LaGaSe2 [P21], under 1 GPa / HSE06 / computed band gap: 1.05 eV
MgHgSe2 [I-42d] / HSE06 / computed band gap: 1.64 eV